Formula & Symmetry & Method & Formation energy per atom [eV per atom] & measured \\
\hline
intermetallic La2NiAu & P2_1/m & r2SCAN & -0.55 & - \\
Y3CAs & Cmcm & r2SCAN & -0.95 & - \\
UI2Br2 & C2/c & r²SCAN+rVV10 & -1.30 & UI2Br2 (phase not stated): formation enthalpy -660.4 kJ/mol, or -1.3689 eV/atom (single crystal, 298 K) \\
magnesium nickel phosphide Mg2NiP & Amm2 & r2SCAN & -0.46 & - \\
C10H6ClNO2 & P21/c & r²SCAN+rVV10 & -0.08 & - \\
intermetallic TiPdPt2 & P4/mmm & r2SCAN & -0.85 & - \\
intermetallic MgZr4In & Cmmm & r2SCAN & -0.17 & - \\
intermetallic Mg4NbPt5 & P4/mmm & r2SCAN & -0.86 & - \\
nickel cobalt sulfide Ni3Co3S8 & R-3m & r2SCAN & -0.54 & - \\
C10H7NS & P-1 & r²SCAN+rVV10 & 0.05 & - \\
half-Heusler yttrium platinum bismuthide & - & r²SCAN+rVV10 & -1.16 & - \\
Rh6IrZn & P4/mmm & r2SCAN & -0.10 & - \\